{"formula": "amorphous InGaO_x (In/Ga = 3/1)", "case": "O atom (bonded to 3 In; to 4 In without the defect; 3.06 Å from the defect) at an O vacancy with one H 3.7 Å away (charge -1; as H on metal; the missing O was bonded to 2 In and 1 Ga; the metals nearest to the vacant site are In at 2.0 Å, In at 2.0 Å, In at 3.4 Å, In at 3.4 Å and In at 3.5 Å)", "xc": "DFT-r2SCAN", "remark": "not checked against measurements; a learned potential made the glass; metals trap two of the electrons, and in HSE06 such forms are almost never as stable as charge +1; without the cell's charged background, about 0.2 eV higher per unit of positive charge; with the core hole its sign may differ", "initial-state chemical shift of the O 1s binding energy from its mean in the defect-free film [eV]": -0.49, "change in the atom's initial-state O 1s binding energy on introducing the defect [eV]": -0.34}